First-principles data

Crystal  Space group  Case  Functional  Remark  Result
SrMgO4  P2_1/c, monoclinic  -  SevenNet-0 (machine-learned potential)  -  volume per atom 12 Å3/atom
AuIn  P4/mmm, tetragonal  -  WC  -  D(E) averaged from about 0.2 eV below to about 0.2 eV above EF 0.278 states/eV per atom; average Fermi velocity 12.40 10⁵ m/s
(100) VNbO4 surface  I-4m2, tetragonal  7.7 Å thick  RPBE  -  work function φ 4.2 eV
In3P2As  P-3m1  -  GGA-PBEsol  -  D(E) averaged from about 0.4 eV below to about 0.4 eV above EF 0.438 states/eV per atom
WNbSi4  -  slab cut parallel to the (001) plane, ~12 Å thick  GGA-PBEsol  -  unit cell dimension a 4.568 Å; ⟨dNN⟩ 2.555 Å; z_max − z_min of the atomic positions 10.34 Å
Ru2Ir2CuAl3  I-4m2, tetragonal  -  GGA-PBE  -  D(E) averaged from about 0.4 eV below to about 0.4 eV above EF 0.728 states/eV per atom
Co2HfSi2  I4/mmm, tetragonal  -  GGA-PBEsol  -  D(E) averaged from about 0.4 eV below to about 0.4 eV above EF 0.546 states/eV per atom
GeSi3C4  P3m1  As substituting for C (site 1 of 4), 1 in 16  DFT-LDA  -  computed largest energy gap near the Fermi level 0.629 eV; computed electronic gap between occupied and empty levels 0.000 eV
Mg2Ge2As3P  C2, monoclinic  -  PBE+D3(BJ)  -  electron effective mass m* 0.08 m_e
Li3Cl2Br  P3m1, trigonal  Te_Br (site 2 of 2), 1 of 8 replaced  r²SCAN  -  net spin magnetization integrated over the cell 1 μB; maximum atom-resolved spin moment 0.356 μB
SnGeSe4  P2/m, monoclinic  As_Se (next to 2 Ge and 1 Sn), 1 of 16 replaced  r2SCAN+D3(BJ)  -  substitution energy E_sub 1.6 eV
Zn2GaAl3O8  R-3m, rhombohedral  In_Zn, 1 of 4 replaced  GGA-PBEsol  -  substitution energy E_sub 2.3 eV
(11-20) CSi3 surface  R3m, rhombohedral  6.7 Å thick  GGA-PBEsol  -  work function φ 4.8 eV
(100) SnGeO4 surface  Pmn2_1, orthorhombic  7.7 Å thick  MACE-MPA-0 (machine-learned potential)  -  surface energy per unit area 1.6 J m⁻²
Cs2NaInF6  Fm-3m  K substituting for Na, 1 in 4  GGA-PBE  -  unit cell dimension a 9.168 Å; average bond length at the dopant site (6 nearest neighbors) 2.508 Å; change in average atomic volume 3.498 %
InAlS3  P6_3/mmc, hexagonal  neutral V_S (3-fold site), relative to the pure elements, supercell of 30 atoms  MACE-MPA-0 (machine-learned potential)  -  E_form 3.1 eV
MoW2S3Se3  -  nanosheet  BLYP  -  ΔEf -0.7 eV atom⁻¹
HfWN2  P-6m2, hexagonal  neutral N_i, relative to the pure elements, supercell of 36 atoms  r²SCAN  -  E_form 2.9 eV
SnGeTe2  Cm, monoclinic  -  r²SCAN  -  computed electronic gap between occupied and empty levels 0.405 eV
Cs2SBr3I3  R3m  -  SevenNet-l3i5+D3(BJ) (machine-learned potential)  -  ΔEf -1.0 eV atom⁻¹
(001) baddeleyite-type HfO2 surface  -  5.2 Å thick  GGA-PBEsol  doubtful: the cells may differ in a second way, such as a distortion that only some of them made, so their differences needn't come from the stated change  IP 7.2 eV
GeSi3C3Sn  Cm  -  PET-MAD-S 1.6 (machine-learned potential)  -  Hill shear modulus 110.2 GPa; modulus of elasticity (Hill average) 265.8 GPa; Poisson's ratio from the Hill-averaged bulk and shear moduli 0.206; empirically estimated Vickers hardness 16.64 GPa; longitudinal wave velocity of the polycrystalline aggregate 7.972 km/s; transverse elastic wave velocity in the polycrystal 4.852 km/s
RuCo2NiSi8  P4/mmm, tetragonal  Au_Co, 1 of 4 replaced  GGA-PBEsol  -  substitution energy E_sub 1.8 eV
FeVTe4  P-6m2, hexagonal  neutral v_Fe, periodic cell with 24 atoms  rev-vdW-DF2  -  D(E) averaged from about 0.4 eV below to about 0.4 eV above EF 0.715 states/eV per atom; near-EF spin polarization -22.12 %; net spin magnetization integrated over the cell 4.08 μB; maximum atom-resolved spin moment 0.803 μB